DFT results

gas-phase reaction BMe2(NEt2) → BMe2(NHEt) + C2H4 by CCSD(T)//PBE0-D3(BJ) (remark: not checked against measurements) → heat of reaction at 298 K (ΔH, negative if exothermic) 71.5 kJ/mol
the gas-phase abstraction Al(C2H5)3 + OH → Al(CH3CH)(C2H5)2 + H2O by CCSD(T)//ωB97X-D3(BJ) → heat of reaction ΔH at 298 K -108.6 kJ/mol